DFT results

amorphous In-Zn oxide (In:Zn = 2:1), Zn atom (bonded to 4 O at 1.94 to 1.98 Å), defect-free, quenched sample 3 by HSE06 on r2SCAN geometries (remark: such values missed their lab check; a learned potential made the glass) -> electric quadrupole interaction constant C_Q(⁶⁷Zn) 18.5 MHz
amorphous ternary oxide containing gallium and zinc in a mole ratio of 1 to 2, Zn atom (bonded to 4 O; 3.89 Å from the defect) at an O vacancy (charge 0; the missing O was bonded to 1 Ga and 3 Zn; nearest metals Zn at 1.4 Å, Ga at 1.7 Å, Zn at 2.5 Å, Zn at 2.7 Å and Zn at 2.8 Å) by HSE06 on r2SCAN geometries (remark: such values missed their lab check; a learned potential made the glass) -> electric quadrupole interaction constant C_Q(⁶⁷Zn) -20.2 MHz
amorphous ternary oxide containing gallium and zinc in a mole ratio of 2 to 1, Zn atom (bonded to 4 O at 1.92 to 2.06 Å), quenched sample no. 7, free of defects by HSE06 on r2SCAN geometries (remark: such values missed their lab check; a learned potential made the glass) -> electric quadrupole interaction constant C_Q(⁶⁷Zn) 16.9 MHz
amorphous Ga-Zn oxide (Ga:Zn = 1:1), Zn atom (bonded to 4 O; 3.86 Å from the defect) at interstitial H (charge -1; as H on metal; nearest metals Zn at 1.7 Å, Zn at 1.8 Å, Zn at 2.3 Å, Zn at 2.4 Å and Zn at 2.7 Å) by LAK on r2SCAN geometries (remark: such values missed their lab check; a learned potential made the glass; usually not the lowest form at this charge; includes a lasting rearrangement of the glass) -> electric quadrupole interaction constant C_Q(⁶⁷Zn) -22.8 MHz
amorphous ternary oxide containing gallium and zinc in a mole ratio of 1 to 5, Zn atom (bonded to 4 O; 2.56 Å from the defect) at an O vacancy holding two H (charge +2; as one H on metal and a hydroxyl; the missing O was bonded to 4 Zn; nearest metals Zn at 1.9 Å, Zn at 1.9 Å, Zn at 2.3 Å, Zn at 2.9 Å and Zn at 3.1 Å) by LAK on r2SCAN geometries (remark: such values missed their lab check; a learned potential made the glass) -> electric quadrupole interaction constant C_Q(⁶⁷Zn) 25.4 MHz
amorphous ternary oxide containing indium and zinc in a mole ratio of 1 to 5, Zn atom (bonded to 5 O; 3.38 Å from the defect) at interstitial H (charge -1; as H on metal; nearest metals Zn at 1.6 Å, Zn at 1.9 Å, Zn at 2.1 Å, Zn at 3.0 Å and Zn at 3.1 Å) by r²SCAN (remark: such values missed their lab check; a learned potential made the glass; usually not the lowest form at this charge) -> electric quadrupole interaction constant C_Q(⁶⁷Zn) 8.8 MHz, quadrupolar asymmetry 0.64
amorphous In-Zn oxide (In:Zn = 1:2), Zn atom (bonded to 4 O; 3.86 Å from the defect) at interstitial H (charge -1; as H on metal; nearest metals Zn at 1.6 Å, In at 2.2 Å, Zn at 2.4 Å, Zn at 3.1 Å and In at 3.3 Å) by HSE06 on r2SCAN geometries (remark: such values missed their lab check; a learned potential made the glass; usually not the lowest form at this charge) -> electric quadrupole interaction constant C_Q(⁶⁷Zn) -30.3 MHz
amorphous mixed oxide of indium, gallium and zinc in the atomic proportions 2:1:3, Zn atom (bonded to 4 O; 3.09 Å from the defect) at an O vacancy (charge +2; the missing O was bonded to 2 In and 2 Zn; nearest metals In at 2.3 Å, In at 2.6 Å, Zn at 2.7 Å, Zn at 3.0 Å and Zn at 3.1 Å) by r²SCAN (remark: such values missed their lab check; a learned potential made the glass) -> electric quadrupole interaction constant C_Q(⁶⁷Zn) 16.6 MHz, quadrupolar asymmetry 0.57